Task: estimate the r2SCAN+rVV10 + transition-state theory with a kT/h prefactor result for V_O defect in the interface region of a-La2O3 on a-SiO2 (5.9 Å into the amorphous SiO2 from interface 1, total charge 0, reaction: Si-Si + H2 → Si-H + H-Si) (remark: one path at one site in one model; not checked against measurements).
Answer: log10 kf (kf in s⁻¹, ZPE-corrected) at 125 °C -12.7, log10 kf (kf in s⁻¹, ZPE-corrected) at 400 °C -2.0, log10 k_−1 (k_−1 in s⁻¹, reverse step, ZPE-corrected) at 125 °C -18.8 and log10 k_−1 (k_−1 in s⁻¹, reverse step, ZPE-corrected) at 400 °C -5.6

Task: estimate the HSE06+D3(BJ) + transition-state theory with a kT/h prefactor result for an O dangling bond (backed by two Hf) near the interface of amorphous HfO2 on monolayer WS2 (1.2 Å into the amorphous HfO2 from interface 1, total charge 0, reaction: O-H + H′2 → O-H′ + HH′) (remark: one path at one site in one model; not checked against measurements).
Answer: log10 kf (kf in s⁻¹, ZPE-corrected) at 125 °C -2.8, log10 kf (kf in s⁻¹, ZPE-corrected) at 400 °C 3.8, log10 k_−1 (k_−1 in s⁻¹, reverse step, ZPE-corrected) at 125 °C -2.8 and log10 k_−1 (k_−1 in s⁻¹, reverse step, ZPE-corrected) at 400 °C 3.8

Task: estimate the RPBE + transition-state theory with a kT/h prefactor result for a regular Si-Si bond near the interface of Si4O5N2 on Si(001) (1.0 Å into the Si from interface 1, total charge 0, reaction: Si-Si + H2S → Si-SH + H-Si) (remark: one path at one site in one model; not checked against measurements).
Answer: log10 kf (kf in s⁻¹, ZPE-corrected) at 125 °C -10.0, log10 kf (kf in s⁻¹, ZPE-corrected) at 400 °C -0.4, log10 k_−1 (k_−1 in s⁻¹, reverse step, ZPE-corrected) at 125 °C 1.7 and log10 k_−1 (k_−1 in s⁻¹, reverse step, ZPE-corrected) at 400 °C 6.5

Task: estimate the r2SCAN + transition-state theory with a kT/h prefactor result for a dangling bond of Ge3≡Ge• type near the Ge(001)/GeO2 interface (0.9 Å into the Ge from interface 1, total charge 0, reaction: Ge-H → bare Ge + H on a nearby anion) (remark: one path at one site in one model; not checked against measurements).
Answer: log10 kf (kf in s⁻¹, ZPE-corrected) at 125 °C 6.2 and log10 kf (kf in s⁻¹, ZPE-corrected) at 400 °C 9.2

Task: estimate the HSE06 + transition-state theory with a kT/h prefactor result for a silicon dangling bond with C_2O back-bonds near the interface of a SiO2 layer on 3C-SiC(001) (0.8 Å into the 3C-SiC from interface 1, total charge 0, reaction: Si• + H2O → Si-OH + H) (remark: one path at one site in one model; the bonds that change differ from those named; a higher saddle may be missing; not checked against measurements).
Answer: log10 kf (kf in s⁻¹, ZPE-corrected) at 125 °C -15.1 and log10 kf (kf in s⁻¹, ZPE-corrected) at 400 °C -3.4

Q: What does r2SCAN + transition-state theory with a kT/h prefactor give for a regular O atom near the interface of SiO2 on Si0.75Ge0.25(001) strained to Si (0.5 Å into the amorphous SiO2 from interface 2, total charge +1, reaction: H in a bond of the channel → H on the interface's O) (remark: one path at one site in one model; an end point may not be fully relaxed; the reactants have a lower arrangement; not checked against measurements)?
A: The log10 kf (kf in s⁻¹, ZPE-corrected) at 125 °C is -1.7 and the log10 kf (kf in s⁻¹, ZPE-corrected) at 400 °C is 4.5.